compound; symmetry; functional; remark; high-frequency dielectric constant ε∞; refractive index; optical birefringence; normal-incidence reflectivity from ε∞; clamped-ion polarisability [Å³ per formula unit]; highest longitudinal-optic (LO) polar mode frequency [1/cm]
Ti2GeO6; Ibam; r²SCAN; has imaginary modes; 3.13; 1.77; 0.032; 0.077; 15.4; 1033